First-principles data

[r2SCAN+rVV10] lutetium-doped wurtzite GaN (33.3% of cation sites), (0001)-oriented film at 0% biaxial strain, single Ga32Lu16N48 special quasirandom structure: average internal structural parameter u = 0.3874